Calculated properties

At the r2SCAN+rVV10 level, the band of the O-H stretch of hydrogen-bonded OH bonded to Si (mixed with the C-H stretch of CH3 bonded to N; the 3rd highest in wavenumber of 3 such; one mode per cell) at the reacting site before the step O-H* + O-SiMe2(NMe2)* → (O)2SiMe2* + HNMe2 (earlier: SiMe2(NMe2)2 binds at O-H and loses NMe2 as HNMe2) on amorphous SiO2 with 4.1 OH/nm² (1.5 nm² supercell) (remark: one small patch, and a learned potential made the glass) shows a mean internuclear distance r of the bonds taking part in the stretch of 1.000 Å, an axial component of the bond's Cartesian interatomic force constant of 32.5 eV/Å², a contribution of the assigned motion to the band of 74 % and a hydrogen-bonding distance r(H···N) of 1.74 Å.